According to r2SCAN+rVV10, Ca4NS in P2/m has a V/N of 26.8 Å3/atom.